Simulation summary

DFT-r2SCAN predicts that the (111) surface of L12 HfRh3 (9.0 Å thick layer) has a surface energy γ of 2.31 J m⁻².